DFT results

[r2SCAN+rVV10] tetragonal Zn3P2(001) on cubic ZrOS(100), lattice match 2: W_sep = 1.01 J m-2, shortest interatomic distance across the interface = 2.10 Å, interface dipole potential = 0.0655 eV
[a dielectric-dependent hybrid with spin–orbit coupling] BaZrO3/La0.5Bi0.5InO3 on BaZrO3(001): valence band offset of the first layer with respect to the second layer = -0.868 eV, calculated band gap Eg of the first layer = 5.16 eV, calculated band gap Eg of the second layer = 3.92 eV
[r2SCAN+rVV10 with HSE06 band edges] tetragonal CuGaS2(110) on trigonal CaMg2As2(0001): valence band offset of the film with respect to the substrate = -0.229 eV, conduction band offset of the film with respect to the substrate = 0.112 eV
[r2SCAN+rVV10] orthorhombic MgSiN2(120) on α-BiTaO4(100), lattice match 2: W_sep = 2.56 J m-2, shortest interatomic distance across the interface = 1.67 Å